First-principles data

1. [GaF3(H2O)3] dissolved in water, octahedral, spin multiplicity 1: B3LYP-D4/C-PCM with no outer waters length of the O–H bond to the most positive H atom 0.973 Å, vibrational ZPE 209.2 kJ mol⁻¹, CN of Ga 6
2. [VF4(H2O)2] dissolved in water, S = 1/2 state in an octahedral environment: B3LYP-D4/C-PCM with no outer waters length of the O–H bond to the most positive H atom 0.972 Å, vibrational ZPE 153.1 kJ mol⁻¹, CN of V 6
3. [YCl(OH)(H2O)6]⁺(aq), triangular dodecahedral, 2S+1 = 1: B3LYP-D4/C-PCM with no outer waters length of the O–H bond to the most positive H atom 0.970 Å, vibrational ZPE 411.1 kJ mol⁻¹, CN of Y 8
4. [CoBr(H2O)5]⁺(aq), spin-3/2 octahedral complex: B3LYP-D4/C-PCM with no outer waters length of the O–H bond to the most positive H atom 0.971 Å, vibrational ZPE 324.0 kJ mol⁻¹, CN of Co 6
5. aqueous [Co(NH3)4(H2O)2]²⁺, octahedral, quartet: B3LYP-D4/C-PCM with no outer waters length of the O–H bond to the most positive H atom 0.970 Å, vibrational ZPE 524.0 kJ mol⁻¹, CN of Co 6
6. [In(C5HF6O2)(H2O)4]²⁺ complex in water, octahedral, singlet, ligand bound by 2 carbonyl O; ligand, in any protonation state: hexafluoroacetylacetonate: B3LYP-D4/C-PCM with no outer waters length of the O–H bond to the most positive H atom 0.975 Å, vibrational ZPE 433.7 kJ mol⁻¹, CN of In 6
7. [SbOF(OH)4]²⁻ in aqueous solution, octahedral, spin multiplicity 1: B3LYP-D4/C-PCM with no outer waters length of the O–H bond to the most positive H atom 0.970 Å, vibrational ZPE 147.1 kJ mol⁻¹, CN of Sb 6
8. aqueous [VO2(H2O)4]⁺, distorted octahedral, singlet: B3LYP-D4/C-PCM with no outer waters length of the O–H bond to the most positive H atom 0.973 Å, vibrational ZPE 280.5 kJ mol⁻¹, CN of V 6